DFT results

Q: What does r²SCAN give for LiZn2InO4 (Pc, No. 7)?
A: The hole effective mass in the heaviest direction is 3.07 m0, the energy separation between the highest and second-highest valence bands at the VBM k-point is 0.01 eV, the smallest vertical gap to the next band up among states near the conduction band edge is 3.12 eV and the smallest separation ΔE_min to the next band for near-edge hole states is 0.00 eV.

Task: estimate the r²SCAN+rVV10 result for Hg3Se2Cl2 (P-4m2).
Answer: hole effective mass in the heaviest direction 12.47 m0, energy separation between the highest and second-highest valence bands at the VBM k-point 0.00 eV, smallest vertical gap to the next band up among states near the conduction band edge 2.54 eV, smallest separation ΔE_min to the next band for near-edge hole states 0.00 eV and average in-plane electron effective mass 0.05 m0

Q: What does r²SCAN give for MnCr2Se4 (C2/m)?
A: The hole effective mass in the heaviest direction is 1.46 m0, the energy separation between the highest and second-highest valence bands at the VBM k-point is 0.02 eV, the smallest vertical gap to the next band up among states near the conduction band edge is 0.53 eV and the smallest separation ΔE_min to the next band for near-edge hole states is 0.00 eV.

Q: What does r²SCAN+rVV10 give for Sr2CaMgSn2 (P-4m2, No. 115)?
A: The hole effective mass in the heaviest direction is 3.81 m0, the energy separation between the highest and second-highest valence bands at the VBM k-point is 0.00 eV, the smallest vertical gap to the next band up among states near the conduction band edge is 0.09 eV, the smallest separation ΔE_min to the next band for near-edge hole states is 0.00 eV, the averaged effective mass of the heavier carrier type (electron or hole) is 0.62 m0 and the contrast between electron and hole directions is 16.0.

Q: What does r²SCAN give for LiBiO2 (P2/c, No. 13)?
A: The hole effective mass in the heaviest direction is 4.01 m0, the energy separation between the highest and second-highest valence bands at the VBM k-point is 0.13 eV, the smallest vertical gap to the next band up among states near the conduction band edge is 0.01 eV, the smallest separation ΔE_min to the next band for near-edge hole states is 0.00 eV, the abs(E_c↑ − E_c↓) is 0.00 eV and the magnitude of the exchange splitting of the valence band edge is 0.00 eV.

Task: estimate the r²SCAN result for BaBi2Sb2O9 (I4/mmm, No. 139).
Answer: hole effective mass in the heaviest direction 3.57 m0, energy separation between the highest and second-highest valence bands at the VBM k-point 0.17 eV, smallest vertical gap to the next band up among states near the conduction band edge 1.86 eV and smallest separation ΔE_min to the next band for near-edge hole states 0.04 eV

Q: What does r²SCAN give for Rb2Sb4O7 (P-1, No. 2)?
A: The hole effective mass in the heaviest direction is 7.59 m0, the energy separation between the highest and second-highest valence bands at the VBM k-point is 0.31 eV, the smallest vertical gap to the next band up among states near the conduction band edge is 0.45 eV, the smallest separation ΔE_min to the next band for near-edge hole states is 0.00 eV, the abs(E_c↑ − E_c↓) is 0.00 eV and the magnitude of the exchange splitting of the valence band edge is 0.00 eV.

Task: estimate the r²SCAN+rVV10 result for K5AgBi2 (R-3m, No. 166).
Answer: hole effective mass in the heaviest direction 2.99 m0, energy separation between the highest and second-highest valence bands at the VBM k-point 0.00 eV, smallest vertical gap to the next band up among states near the conduction band edge 1.86 eV, smallest separation ΔE_min to the next band for near-edge hole states 0.00 eV, averaged effective mass of the heavier carrier type (electron or hole) 2.29 m0 and contrast between electron and hole directions 1.5